First-principles data

According to WC, tetragonal Ba<sub>3</sub>Hf<sub>2</sub>O<sub>7</sub> (space group I4/mmm) has a computed bandgap of 3.55 eV. According to HSE06, trigonal BaHfSb<sub>2</sub>O<sub>8</sub> (space group P-3m1) has a computed bandgap of 4.32 eV. According to HISS, tetragonal Ba<sub>2</sub>SrCaSb<sub>2</sub> (space group P-4m2) has a computed bandgap of 0.00 eV. According to HISS, trigonal Ca<sub>3</sub>LaAl<sub>8</sub> (space group P3m1) has a computed bandgap of 0.00 eV. At the HSE06 level, trigonal Ag<sub>3</sub>ZnAl<sub>6</sub> (space group P-3m1) shows a computed bandgap of 0.00 eV. At the LDA level, tetragonal Zn<sub>3</sub>MoN<sub>4</sub> (space group I-42m) shows a computed bandgap of 1.57 eV. According to OFR2, rhombohedral BaLa<sub>2</sub>HfO<sub>6</sub> (space group R3) has a computed bandgap of 3.99 eV. According to r2SCAN, triclinic ordered Ga<sub>2</sub>Te<sub>1.5</sub>Se<sub>1.5</sub> (space group P1) (under 2 GPa pressure) has a computed bandgap of 1.56 eV. At the optB88-vdW level, trigonal In<sub>2</sub>Ga<sub>5</sub>AlN<sub>8</sub> (space group P3m1) shows a computed bandgap of 0.42 eV. At the r2SCAN level, monoclinic Tl<sub>2</sub>SnMg<sub>2</sub>Te<sub>4</sub> (space group C2/m) shows a computed bandgap of 0.94 eV. At the HSE06 level, rhombohedral Ir<sub>2</sub>NiAu<sub>2</sub> (space group R-3m) shows a computed bandgap of 0.00 eV. At the HSE06 level, orthorhombic YCoAl<sub>2</sub> (space group Cmcm) (+1.5% axial strain in the [100] direction) shows a computed bandgap of 0.00 eV. At the PBEsol level, tetragonal Zr<sub>2</sub>NiZn (space group P4/mmm) shows a computed bandgap of 0.00 eV. At the TASK level, Cd3ZnSe4 (space group Amm2) (+2.4% shear strain between [010] and [100]) shows a computed bandgap of 1.97 eV. According to HSE06, triclinic Ra<sub>3</sub>Sr<sub>3</sub>Se<sub>2</sub>O<sub>4</sub> (space group P-1) (in the unit cell of Ra<sub>3</sub>Sr<sub>3</sub>S<sub>2</sub>O<sub>4</sub>) has a computed bandgap of 2.84 eV. At the GW (G₀W₀@PBEsol) level, monoclinic Cs<sub>4</sub>Cu<sub>4</sub>Te<sub>3</sub>Se (space group Cm) (-4.5% axial strain in the [100] direction) shows a computed bandgap of 2.50 eV.